r2SCAN+rVV10 run on MoTe2(0001) [P63/mmc] on top of ZnTe(110) [F-43m] finished: W_sep = 0.217 J m-2, shortest distance across the interface = 3.84 Å, interface dipole barrier = 0.0219 eV
r2SCAN+rVV10 run on SiS2(010) [Ibam] on top of Sb2Se3(100) [Pnma] finished: W_sep = 0.181 J m-2, shortest distance across the interface = 3.51 Å, interface dipole barrier = -0.0837 eV
r2SCAN+rVV10 run on Al(111) [Fm-3m] on top of Bi4O7(100) [P-1], lattice match 2 (remark: this method failed a lab check: work of separation) finished: W_sep = 2.77 J m-2
r2SCAN+rVV10 run on I4/mmm SrGa4(103) on Cmcm HfSi2(001) finished: W_sep = 1.64 J m-2, shortest distance across the interface = 2.45 Å, work function difference (SrGa4 minus HfSi2) = -0.490 eV
r2SCAN+rVV10 run on GaSe(0001) [P-6m2] on top of ZnS(0001)A [P63mc] [4H polytype] finished: W_sep = 0.187 J m-2, shortest distance across the interface = 3.38 Å, interface dipole barrier = -0.00563 eV
r2SCAN+rVV10 run on Cu2GeS3(010) [Cc] on top of LiC(101) [Immm], lattice match 2 finished: W_sep = 0.564 J m-2, shortest distance across the interface = 1.95 Å, interface dipole barrier = 1.35 eV
r2SCAN+rVV10 run on Pb2ZrTiO6(110) [I4mm] [perovskite (100)] on top of CaZrO3(010) [Pnma] finished: W_sep = 2.87 J m-2, shortest distance across the interface = 1.92 Å, interface dipole barrier = 1.15 eV
r2SCAN+rVV10 run on C2221 Y3TaO7(110) on Fm-3m ZrO2(111) finished: W_sep = 2.88 J m-2, shortest distance across the interface = 2.06 Å, interface dipole barrier = -0.291 eV
r2SCAN+rVV10 run on ScAuSn(100) [F-43m] on top of OsAs2(101) [Pnnm] finished: W_sep = 2.15 J m-2, shortest distance across the interface = 2.57 Å, interface dipole barrier = -1.02 eV
r2SCAN+rVV10 run on Al(110) [Fm-3m] on top of Mo3B2(201) [P4/mbm], lattice match 4 finished: W_sep = 3.15 J m-2, shortest distance across the interface = 2.13 Å, work function difference (Al minus Mo3B2) = -0.504 eV
r2SCAN+rVV10 run on Dy2O3(110) [Ia-3] on top of CdF2(110) [Fm-3m] finished: W_sep = 2.30 J m-2, shortest distance across the interface = 2.15 Å, interface dipole barrier = -0.690 eV
r2SCAN+rVV10 run on YGe(001) [Cmcm] on top of TmTl(110) [Pm-3m] finished: W_sep = 1.90 J m-2, shortest distance across the interface = 2.75 Å, work function difference (YGe minus TmTl) = -0.479 eV
r2SCAN+rVV10 run on ScPtSb(110) [F-43m] on top of Cu3NbS4(110) [P-43m] finished: W_sep = 1.29 J m-2, shortest distance across the interface = 2.40 Å, interface dipole barrier = -0.735 eV
r2SCAN+rVV10 run on ZrGeTe4(010) [Cmc21] on top of MgAl2C2(10-11) [P-3m1] finished: W_sep = 0.283 J m-2, shortest distance across the interface = 2.91 Å, interface dipole barrier = 0.613 eV
r2SCAN+rVV10 run on BaZnO2(0001) [P3121] on top of As2Te3(100) [C2/m] finished: W_sep = 0.497 J m-2, shortest distance across the interface = 1.82 Å, interface dipole barrier = -1.37 eV
r2SCAN+rVV10 run on InGa3N4(010) [Cm] [wurtzite (11-20)] on top of Si(100) [Fd-3m] finished: W_sep = 2.42 J m-2, shortest distance across the interface = 1.77 Å, interface dipole barrier = -0.868 eV
r2SCAN+rVV10 run on Ni2Si(001) [Pnma] on top of Ca4Bi2O(001) [I4/mmm], lattice match 2 (remark: this method failed a lab check: work of separation) finished: W_sep = 1.64 J m-2
r2SCAN+rVV10 run on F-43m AlAs(111)A on I222 Ag2BaSnS4(010) finished: W_sep = 1.11 J m-2, shortest distance across the interface = 2.19 Å, interface dipole barrier = -0.262 eV
r2SCAN+rVV10 run on Fm-3m Al(100) on Pmc21 InGaN2(100) [wurtzite (11-20)] (remark: this method failed a lab check: work of separation) finished: W_sep = 2.42 J m-2
r2SCAN+rVV10 run on Tc(10-11) [P63/mmc] on top of ZrSi(111) [Cmcm], lattice match 2 finished: W_sep = 4.39 J m-2, shortest distance across the interface = 2.42 Å, work function difference (Tc minus ZrSi) = 0.626 eV
r2SCAN+rVV10 run on Ia-3 Dy2O3(110) on Fm-3m ZrO2(110) finished: W_sep = 3.28 J m-2, shortest distance across the interface = 2.09 Å, interface dipole barrier = -0.950 eV
r2SCAN+rVV10 run on BaO2(001) [I4/mmm] on top of SrMg2N2(0001) [P-3m1], lattice match 3 finished: W_sep = 0.886 J m-2, shortest distance across the interface = 1.62 Å, interface dipole barrier = -0.169 eV
r2SCAN+rVV10 run on CuBS2(101) [I-42d] on top of MgS(100) [Fm-3m] finished: W_sep = 0.616 J m-2, shortest distance across the interface = 2.27 Å, interface dipole barrier = 0.941 eV
r2SCAN+rVV10 run on La2Si2O7(001) [P21/c] on top of CrCl3(0001) [R-3] finished: W_sep = 0.246 J m-2, shortest distance across the interface = 3.03 Å, interface dipole barrier = 0.231 eV
r2SCAN+rVV10 run on PdCoO2(0001) [R-3m] on top of InGaSb2(100) [P-4m2] [zincblende (110)] (remark: this method failed a lab check: work of separation) finished: W_sep = 2.97 J m-2
r2SCAN+rVV10 run on Cmcm YSi(010) on Pm-3m Cu3Au(110), fit 2 finished: W_sep = 2.85 J m-2, shortest distance across the interface = 2.41 Å, work function difference (YSi minus Cu3Au) = -1.93 eV
r2SCAN+rVV10 run on Ti2InN(0001) [P63/mmc] on top of Au(111) [Fm-3m] finished: W_sep = 4.24 J m-2, shortest distance across the interface = 2.60 Å, work function difference (Ti2InN minus Au) = -0.408 eV
r2SCAN+rVV10 run on Na(100) [Im-3m] on top of NbIr3(100) [Pm-3m] finished: W_sep = 1.95 J m-2, shortest distance across the interface = 2.86 Å, work function difference (Na minus NbIr3) = -2.34 eV
r2SCAN+rVV10 run on Pt(111) [Fm-3m] on top of FeP2(010) [Pnnm], lattice match 3 (remark: this method failed a lab check: work of separation) finished: W_sep = 3.72 J m-2
r2SCAN+rVV10 run on GeSe(001) [Pnma] on top of MoO3(100) [Pnma] finished: W_sep = 0.327 J m-2, shortest distance across the interface = 2.73 Å, interface dipole barrier = -1.64 eV
r2SCAN+rVV10 run on As2Se3(010) [P21/c] on top of HfO2(10-1) [P21/c], lattice match 2 finished: W_sep = 0.416 J m-2, shortest distance across the interface = 2.49 Å, interface dipole barrier = -0.265 eV
r2SCAN+rVV10 run on Sb(0001) on Nb2O5(110) (B-type pentoxide structure) (remark: this method failed a lab check: a work of adhesion's change between two substrates) finished: W_sep = 0.350 J m-2, min(W_sep, 2γ_metal) = 0.351 J m-2, Young contact angle θ_Y = 80.2 °